DFT results

crystal; space group; system; functional; remark; net spin on the atom (in its Voronoi cell) [electrons]
diamond cubic elemental silicon; Fd-3m, #227; Si interstitial, charge +1, spin 1/2, about C3v symmetry, nucleus: Si with 4 Si at 2.35 to 2.37 Å, 4.49 Å from the atom with the most spin, mean of 3 alike; DD-PBE0 on HSE06 geometries; this charge is never the stable one; 0.024